Calculations on LuFe4P12 in Im-3 with r2SCAN yield a volume per atom of 13.6 Å3/atom.
Calculations on Li6PbSi2 in P-3m1 with PBEsol yield a volume per atom of 15.7 Å3/atom.